{"formula": "reaction Ru(cymene)(chd)* → Ru(cymene)* + chd* on Ru(10-11)", "case": "chd: 1,3-cyclohexadiene, cymene: p-cymene", "xc": "harmonic transition-state theory on r²SCAN+rVV10//rev-vdW-DF2", "remark": "the same calculation in rev-vdW-DF2 missed its lab check on barriers; the path may rise further; only an estimate, as no saddle converged", "lg(k_fwd/s⁻¹) at 200 °C": -0.4, "lg(k_fwd/s⁻¹) at 300 °C": 1.9, "lg(k_fwd/s⁻¹) at 400 °C": 3.6, "300 °C reverse rate constant per site at unit coverages, log10(k/s⁻¹)": -29.0, "log10 of the reaction probability per incident gas molecule at 300 °C": 0.0}
{"formula": "a-InGaZnO (In:Ga:Zn = 2:1:3)", "case": "In atom (bonded to 5 O; to 6 O without the defect; 2.63 Å from the defect) at an O vacancy holding one H (charge +1; as H on metal; the missing O was bonded to 3 In; nearest metals In at 2.1 Å, In at 2.2 Å, In at 2.6 Å, Ga at 2.7 Å and Ga at 3.2 Å)", "xc": "r²SCAN", "remark": "such values missed their lab check, which had only other elements; a learned potential made the glass", "¹¹⁵In quadrupolar coupling constant C_Q [MHz]": 267, "asymmetry parameter of the nuclear quadrupole interaction": 0.45}
{"formula": "Cl diffusion along the Rh(111)/Si-terminated 3C-SiC(111) coincidence interface", "case": "matched at 4:3 surface cells, rotated by 30°, SiC strained by 0.7% and 0.7%", "xc": "GGA-PBEsol", "remark": "the same calculation in r2SCAN missed its lab check; an idealized interface", "E_m(Cl_Rh–V_Rh) along [-101] [eV]": 2.40, "E_m(Cl_Rh–V_Rh) along [1-21] [eV]": 2.40}
{"formula": "diffusion of the pair of substitutional Cl and a vacancy on Si sites along the (101) twin boundary in C54 TiSi2", "case": "with a the shortest axis and c the longest", "xc": "GGA-PBEsol", "remark": "not checked against measurements", "segregation energy relative to the same defect in bulk TiSi2 (negative = favourable) [eV]": -1.34}